Computed values

In-Zn-O in the amorphous phase (In:Zn at. ratio 1:5), O atom (bonded to 3 In and 1 Zn; 3.58 Å from the defect) at interstitial H (charge -1; as H on metal; nearest metals Zn at 1.7 Å, Zn at 1.9 Å, In at 2.5 Å, Zn at 2.6 Å and Zn at 2.7 Å) / r2SCAN (remark: not checked against measurements; a learned potential made the glass; usually not the lowest form at this charge; without the cell's charged background, about 0.2 eV higher per unit of positive charge; with the core hole its sign may differ) / initial-state contribution to the O 1s binding energy shift from the average over O atoms in the defect-free film 0.06 eV / initial-state contribution to the O 1s binding energy shift, referenced to the same atom with no defect present 0.07 eV
Mg2Au (Pnma), structure optimized with r2SCAN, axes chosen so that c > a > b / r2SCAN / Fermi velocity averaged over the Fermi surface 10.9 ×10⁵ m/s
Ga-Zn-O in the amorphous phase (Ga:Zn at. ratio 1:1), Zn atom (neighbours O at 1.89, 1.98, 2.01 and 2.12 Å; nearest metal Zn at 2.80 Å), pristine, quenched model 2 / LAK ΔSCF on r2SCAN geometries (remark: not checked against measurements; a learned potential made the glass) / E_B(Zn 2p) − ⟨E_B(Zn 2p, defect-free film)⟩ -0.09 eV
amorphous In-Ga-Zn oxide (In:Ga:Zn = 1:3:2), Ga atom (bonded to 5 O; 3.98 Å from the defect) at interstitial H (charge -1; as H on metal; nearest metals Zn at 1.8 Å, In at 1.8 Å, Ga at 2.6 Å, Zn at 2.9 Å and Zn at 3.0 Å) / HSE06 on r2SCAN geometries (remark: such values missed their lab check; a learned potential made the glass; usually not the lowest form at this charge) / C_Q (e²qQ/h) of ⁷¹Ga -15.2 MHz